Simulation summary

Eu2Zn3In [Cm]; PET-OMat-S (machine-learned potential); compression modulus 41 GPa